Calculated properties

In2AlP3 [C2221], neutral Al vacancy, 24-atom cell, from the pure elements; r²SCAN; energy of formation: 5.43 eV
YbCoIn5 [P4/mmm], neutral Co interstitial, 28-atom cell; r2SCAN+rVV10 (remark: doubtful); net spin magnetic moment per cell: 2.196 Bohr magnetons
GaAlPSb [Pm], Sn substituting for Al (site 1 of 3), 1 in 12; AM05; calculated E_LUMO − E_HOMO: 0.000 eV
LaCr2P2 (101) [I4/mmm], 10.7 Å film; HSE03; calculated band gap Eg: 0.00 eV
La9In3C2 [P-3m1], neutral vacant La site (14-fold site), 28-atom cell, from the pure elements; r2SCAN+SOC; energy of formation: 2.10 eV
SrMgPtGa2 [C2]; r²SCAN; cell parameter a: 6.211 angstrom; b-axis lattice constant: 11.06 angstrom; length of lattice vector c: 4.374 angstrom
Cu3AgHg2Sn2Te8 [C2]; HSE; calculated band gap Eg: 0.36 eV
stannite-type Cu2ZnSnSe4, Cr dopant on a Cu site, 1 in 8; r2SCAN+rVV10 (remark: doubtful: the moment doesn't fit the electron count, so bands are partly filled on this k-mesh); net spin magnetic moment per cell: 4.631 Bohr magnetons; max. atomic spin moment ms: 3.829 Bohr magnetons
W2Ir3Zn [P4/mmm], Ga dopant on a Zn site, 1 in 4; r2SCAN+SOC (remark: doubtful: it includes the strain energy of another functional's geometry); substitution energy: -0.45 eV
Sc2In3Ga3N8 [Cm], neutral vacant N site (site 6 of 8), 32-atom cell, from the pure elements; HSE (remark: doubtful: it includes the strain energy of another functional's geometry); energy of formation: 2.48 eV
TaMo5Pt10 [Immm]; EAM (force field); elastic Debye temperature θD: 181.4 K
SrCa8Bi6 [R-3]; r²SCAN; harmonic mean of the directional hole effective masses: 0.234 m0
Ta3Te2 [I4/mmm]; DFT-LDA; average DOS within approximately ±0.4 eV of the Fermi level: 0.553 states/eV per atom
alpha-GeSe [Pnma]; GW (G₀W₀@r2SCAN); calculated largest gap near EF: 1.244 eV; calculated E_LUMO − E_HOMO: 1.244 eV; vs experiment: band gap = 1.16 eV (orthorhombic)
Ti3N [R-3c], neutral vacant Ti site, 32-atom cell, Ti-rich; GGA-PBEsol; energy of formation: 3.75 eV
Os2AlInO8 [P-1]; MACE-MPA-0 (machine-learned potential); enthalpy of formation: -1.63 eV/atom